First-principles data

Compound; Space group; Case; Theory; Remark; Result
a single W adatom on W(110) with Ge in a quarter of its top layer; -; -; RPBE; "the same calculation in r2SCAN+rVV10 missed its lab check on metal adatoms; the added element's arrangement is assumed"; adsorption energy relative to the free atom (negative = bound) -5.476 eV
CuAl2; I4/mcm; He trapped at a vacancy of Cu, He next to 10 Al and 3 Cu, one Al atom moved from its own site to a site of Cu; r²SCAN; not checked against measurements; "binding energy of interstitial helium to the vacancy excluding ZPE (positive for attraction) 0.60 eV; ZPE-corrected binding energy of interstitial helium to the vacancy (positive for attraction) 0.60 eV"
O vacancy near the interface of monoclinic-phase HfO2(001) on an amorphous SiO2 layer; -; 2.2 Å into the amorphous SiO2 from interface 1, total charge 0, reaction: among the atoms of Si-Si + a free H atom, a step that breaks Si-Si and Si-O and forms Si-H; r2SCAN+rVV10; "one path at one site in one model; the start is hardly a minimum; not checked against measurements"; reaction energy, ΔE -1.31 eV
T-phase (P42/nmc) ZrO2 (101) film with 3 layers of metal ions and vacuum on both sides; -; indexed with a = 3.6 Å, b = 3.6 Å, c = 5.2 Å, 4 × (O → 2 F) per 45 Å² surface cell on each side; HSE06 on r2SCAN+rVV10 geometries; "this method missed its lab check; it may have no barrier to the lower form; only metastable; the k-mesh can miss a band edge"; ionization energy from the bulk VBM averaged over both surfaces 11.19 eV
C at the symmetric Σ9 (221)[1-10] tilt GB in Ir (fcc); -; interstitial site, solute coverage 2.25 atoms/nm²; PBEsol + spin-orbit coupling + Landauer transport; "the same calculation in r2SCAN missed its lab check on pure metals' clean boundaries; may not be converged"; "ΔRA relative to the clean boundary 0.058 fΩ m²; resistance–area product (RA) 0.730 fΩ m²; R̄ 57.7 %; Landauer conductance per unit area 0.7911 ×10¹⁵ S/m²"
amorphous In-Zn mixed oxide with a molar In-to-Zn ratio of 1:3; -; "O atom (bonded to 1 In and 3 Zn; 3.32 Å from the defect) at an O vacancy (charge +2; the missing O was bonded to 1 In and 3 Zn; nearest metals In at 2.1 Å, Zn at 2.3 Å, Zn at 2.7 Å, Zn at 3.1 Å and Zn at 3.2 Å)"; r²SCAN; "such values missed their lab check; a learned potential made the glass"; "electric quadrupole coupling constant C_Q of the O-17 nucleus 2.28 MHz; η (EFG) 0.78"
SiC; P63mc; primary C recoil, 4H stacking, struck atom on one of the non-equivalent sites with 4 Si first neighbours, 0 K cell of 192 atoms, knock-on direction [0.59 -1 0.41 -0.04], tilted 34° from the vector to a bonded neighbour, C atom 3.0 Å ahead along the recoil line and 0.4 Å off it, individual trajectory with 29.7 eV initial kinetic energy; r2SCAN molecular dynamics; -; "displacement of the primary knock-on atom from its lattice site at 23.71 fs 2.99 angstrom; displacement of the primary knock-on atom from its lattice site at 36.92 fs 3.79 angstrom; displacement of the primary knock-on atom from its lattice site at 53.53 fs 3.97 angstrom; displacement of the primary knock-on atom from its lattice site at 81.2 fs 4.01 angstrom; displacement of the primary knock-on atom from its lattice site at 122.01 fs 3.83 angstrom; displacement of the primary knock-on atom from its lattice site at 180.84 fs 4.59 angstrom"
aqueous cleavage of the Ga-O bond of Ga(OH)2(H2O)-OZn(OH)(H2O)2 (a cluster model of an oxide of In, Ga, Zn or Sn, such as IGZO or ITO) by oxalic acid; -; 3 additional explicit H₂O, etchant at 1 mol L⁻¹, path starting with binding of the new group at the metal center; ωB97M-V/C-PCM//B3LYP-D4; "this method missed its lab check; in ωB97M-V/SMD it lies below a neighboring minimum, so is no barrier from that side; includes the metal's uptake of water; the metal may hold too few waters; forms with a further bridge, which can be much lower, were left out"; Gibbs free energy change at 25 °C from the isolated reactants to the third transition state (transfer of hydrogen) -35.3 kJ mol⁻¹
pristine NiSi(010) in the Pnma setting with b as the smallest lattice parameter; -; "Al atom (in CH3Al; bonded to C, and to Ni and 2 Si of the surface) of reacted AlHMe2 (split into CH4Al (on Ni and Si) and CH3 (on Si)), at a coverage of 0.89/nm²"; r2SCAN ΔSCF on r2SCAN+rVV10 geometries; "its lab check passed, but had no case like this; the thin slab distorts; the surface is metastable, as it has a lower form; its calibration, in a metal, may not carry over; other products may be lower"; binding energy of the Al 2p3/2 photoemission line (zero at the Fermi level, calibrated using one measured line) 72.47 eV
OH-covered Cu2O(100) (5.6 bridging OH per nm²), a model for native Cu oxide; -; "reaction [C2H5O]* + Ru(EtCp)2 → EtCp* + [C2H5O]Ru(EtCp) (Ru(EtCp)2 = bis(ethylcyclopentadienyl)ruthenium) at a full inhibitor layer of ethanol (bound by EtOH + OH* → C2H5O* + H2O; 5.6 per nm²), 1.43 nm² surface unit cell, gas-phase pressure of 10 Pa"; transition-state theory on optB88-vdW//r2SCAN+rVV10; "not checked against measurements; from a constrained structure, not a true saddle; with estimated vibrations"; "Arrhenius activation energy of the reaction from the adsorbed state at 250 °C 5.69 eV; log10(k/s⁻¹) from the adsorbed state at 250 °C -40.8; log10 of the reaction probability per impingement at T = 250 °C -52.7"
Cl-terminated Si(001)-(2×1) except at the reaction site; -; reaction H2Se(g) → SeH* + H* (dissociative adsorption) at the two atoms of one dimer (bare Si and bare Si), surface cell area 2.36 nm²; HSE06-D3(BJ)//r2SCAN+rVV10; not checked against measurements; "E_ads before reaction (negative = bound) -1.36 eV; reaction energy from separated reactants to product -2.98 eV"
LuRhGe; Pnma; r2SCAN structure, axes b < a < c; HSE06 + Boltzmann transport with a constant mean free path; not checked against measurements; "relative resistivity change in a transverse magnetic field (orbital effect, averaged over three axes, B times mean free path of 100 T nm) 0.82 %; relative resistivity change in a transverse magnetic field (orbital effect, averaged over three axes, B times mean free path of 1000 T nm) 29 %; orbital LMR at B × MFP = 100 T nm (mean of three axes) 0.37 %; orbital LMR at B × MFP = 1000 T nm (mean of three axes) 12 %"